Simulation summary

| crystal | symmetry | system | functional | result |
|---|---|---|---|---|
| Ca4Ir4La3YZn4 | No. 5 | - | GGA-PBEsol | density of states within about 0.4 eV of the Fermi level 0.644 states/eV per atom; energy of mixing from CaLaIrZn and CaYIrZn in the Amm2 structure 0.280 meV/atom |
| Cu2GeS3 | Imm2 | Mn substituting for Ge, 1 in 5 | r²SCAN+rVV10 | density of states within about 0.4 eV of the Fermi level 0.274 states/eV per atom; spin polarisation near the Fermi level 28.20 %; net spin moment of the cell 3.717 μB; largest spin moment on one atom 3.996 μB |